C3H7MnNO7 (P212121)
functional: r2SCAN+U+rVV10
nearest neighbours (H–O): 1.00 Å
nearest neighbours (N–H): 1.04 Å
nearest neighbours (H–C): 1.10 Å
nearest neighbours (C–O): 1.25 Å
nearest neighbours (Mn–O): 2.13 Å